Crystal	Symmetry	System	Method	Result
MnCr3Pt12	Im-3m	-	PBEsol+DMFT	largest long-lived d-shell local moment in the paramagnetic state 3.972 μ_B; largest instantaneous d-electron local moment 4.077 μ_B
MoIrCo6	P4/mmm	-	PBEsol+DMFT	largest long-lived d-shell local moment in the paramagnetic state 0.486 μ_B; largest instantaneous d-electron local moment 1.758 μ_B; quasiparticle mass renormalization 1.597
CrPt5	P4/mmm	-	PBEsol+DMFT	largest long-lived d-shell local moment in the paramagnetic state 1.144 μ_B; largest instantaneous d-electron local moment 2.376 μ_B; quasiparticle mass renormalization 1.389
Ag2VGaO4	C2/m	-	PBEsol+DMFT	largest long-lived d-shell local moment in the paramagnetic state 1.864 μ_B; largest instantaneous d-electron local moment 2.128 μ_B
Sc3Ti3P2As3Sb	Cm	-	PBEsol+DMFT	largest long-lived d-shell local moment in the paramagnetic state 0.166 μ_B; largest instantaneous d-electron local moment 1.611 μ_B; quasiparticle mass renormalization 1.139
Ti3PtAu2	P4/mmm	at the lattice parameters of Sc3PtAu2	PBEsol+DMFT	largest long-lived d-shell local moment in the paramagnetic state 0.842 μ_B; largest instantaneous d-electron local moment 1.819 μ_B; quasiparticle mass renormalization 1.549
Co3BSn	Pm-3m	shear strain of +2.25% between the [001] and [110] directions	PBEsol+DMFT	largest long-lived d-shell local moment in the paramagnetic state 0.217 μ_B; largest instantaneous d-electron local moment 1.400 μ_B; quasiparticle mass renormalization 1.584
Hf4VCrN4	Cm	-	PBEsol+DMFT	largest long-lived d-shell local moment in the paramagnetic state 0.514 μ_B; largest instantaneous d-electron local moment 2.019 μ_B; quasiparticle mass renormalization 1.346
Nb2Co4AlGa	I-4m2	-	PBEsol+DMFT	largest long-lived d-shell local moment in the paramagnetic state 0.163 μ_B; largest instantaneous d-electron local moment 1.728 μ_B; quasiparticle mass renormalization 1.343
TaMoCo3Al3	Pmm2	-	PBEsol+DMFT	largest long-lived d-shell local moment in the paramagnetic state 1.077 μ_B; largest instantaneous d-electron local moment 1.784 μ_B; quasiparticle mass renormalization 2.121
Rh3Au	Cmmm	-	PBEsol+DMFT	largest long-lived d-shell local moment in the paramagnetic state 0.223 μ_B; largest instantaneous d-electron local moment 1.323 μ_B; quasiparticle mass renormalization 1.281
Hf3VS8	R-3m	-	PBEsol+DMFT	largest long-lived d-shell local moment in the paramagnetic state 1.002 μ_B; largest instantaneous d-electron local moment 1.897 μ_B; quasiparticle mass renormalization 1.839
Y2Co4Si3P	P4mm	uniaxial strain ε = +2% along [110]	PBEsol+DMFT	largest long-lived d-shell local moment in the paramagnetic state 0.319 μ_B; largest instantaneous d-electron local moment 1.389 μ_B; quasiparticle mass renormalization 1.481
CoPd5	P-6m2	+1.6% biaxial strain in the (0001) plane, other dimensions held	PBEsol+DMFT	largest long-lived d-shell local moment in the paramagnetic state 1.896 μ_B; largest instantaneous d-electron local moment 2.054 μ_B
Na2LiCoH6	P-3m1	-	PBEsol+DMFT	largest long-lived d-shell local moment in the paramagnetic state 0.000 μ_B; largest instantaneous d-electron local moment 1.152 μ_B
FePt6Ni	P4/mmm	-2% biaxial strain in the (001) plane	PBEsol+DMFT	largest long-lived d-shell local moment in the paramagnetic state 2.878 μ_B; largest instantaneous d-electron local moment 3.038 μ_B
Cu6ZnO8	Fm-3m	-	PBEsol+DMFT	largest long-lived d-shell local moment in the paramagnetic state 0.380 μ_B; largest instantaneous d-electron local moment 0.881 μ_B; quasiparticle mass renormalization 2.873
Co6Al	R-3	-	PBEsol+DMFT	largest long-lived d-shell local moment in the paramagnetic state 1.065 μ_B; largest instantaneous d-electron local moment 1.670 μ_B; quasiparticle mass renormalization 3.439
hexagonal close-packed rhodium	-	-	PBEsol+DMFT	largest long-lived d-shell local moment in the paramagnetic state 0.159 μ_B; largest instantaneous d-electron local moment 1.334 μ_B; quasiparticle mass renormalization 1.250
Zr3PtNiAgAl3	P-6	-	PBEsol+DMFT	largest long-lived d-shell local moment in the paramagnetic state 0.027 μ_B; largest instantaneous d-electron local moment 1.004 μ_B; quasiparticle mass renormalization 1.015
FeCo5Pd	R3m	uniaxial strain ε = -0.8% along [11-20]	PBEsol+DMFT	largest long-lived d-shell local moment in the paramagnetic state 1.597 μ_B; largest instantaneous d-electron local moment 2.305 μ_B; quasiparticle mass renormalization 2.526
VAl2Fe	Cccm	-	PBEsol+DMFT	largest long-lived d-shell local moment in the paramagnetic state 1.115 μ_B; largest instantaneous d-electron local moment 2.059 μ_B; quasiparticle mass renormalization 2.103
CoNi3Cu2	P-3m1	-	PBEsol+DMFT	largest long-lived d-shell local moment in the paramagnetic state 1.367 μ_B; largest instantaneous d-electron local moment 1.760 μ_B; quasiparticle mass renormalization 3.310
L12 Fe3Ga	-	+2% strain along the [110] axis, no transverse cell relaxation	PBEsol+DMFT	largest long-lived d-shell local moment in the paramagnetic state 1.880 μ_B; largest instantaneous d-electron local moment 2.376 μ_B
Fe4IrCoGe2	P-4m2	-	PBEsol+DMFT	largest long-lived d-shell local moment in the paramagnetic state 2.497 μ_B; largest instantaneous d-electron local moment 2.712 μ_B
Co4NiAl3	P4mm	-	PBEsol+DMFT	largest long-lived d-shell local moment in the paramagnetic state 1.163 μ_B; largest instantaneous d-electron local moment 1.714 μ_B; quasiparticle mass renormalization 2.982
W5MoN6	P3m1	(0001) biaxial strain, ε = +1%	PBEsol+DMFT	largest long-lived d-shell local moment in the paramagnetic state 0.152 μ_B; largest instantaneous d-electron local moment 1.756 μ_B; quasiparticle mass renormalization 1.020
La2Nb2O7	C2/m	-	PBEsol+DMFT	largest long-lived d-shell local moment in the paramagnetic state 0.607 μ_B; largest instantaneous d-electron local moment 1.510 μ_B
Cu2Co3In3	P-62m	-	PBEsol+DMFT	largest long-lived d-shell local moment in the paramagnetic state 0.948 μ_B; largest instantaneous d-electron local moment 1.594 μ_B; quasiparticle mass renormalization 2.736
Ni8Sb2P	C2/m	-	PBEsol+DMFT	largest long-lived d-shell local moment in the paramagnetic state 0.083 μ_B; largest instantaneous d-electron local moment 0.981 μ_B; quasiparticle mass renormalization 1.407
Fe3Co2PtNi2	Fmmm	-	PBEsol+DMFT	largest long-lived d-shell local moment in the paramagnetic state 2.331 μ_B; largest instantaneous d-electron local moment 2.637 μ_B
ScTiPbN	P-3m1	P-3m1 site ordering, fraction of unlike pairs = 0%	PBEsol+DMFT	largest long-lived d-shell local moment in the paramagnetic state 0.154 μ_B; largest instantaneous d-electron local moment 1.572 μ_B; quasiparticle mass renormalization 1.136